Calculated properties

Formula; Space group; System; Method; Remark; Result
InTi3; Fm-3m, No. 225; -; r2SCAN; doubtful; average volume per atom 18 Å^3/atom
NiCoScGe2; I-4m2, No. 119; -; PET-OMat-S (machine-learned potential); without LO-TO splitting; highest Γ-point phonon frequency 292 cm⁻¹
Mg5PdIn; P4/mmm; Cd substituting for In, 1 in 4; HSE06; -; substitution energy 0.3 eV
Ca2N; -; (11-20) film, about 7 Å thick, with Ba for the outermost Ca; LDA; -; near-Fermi-level density of states (DOS, window half-width ≈ 0.2 eV) 0.444 states/eV per atom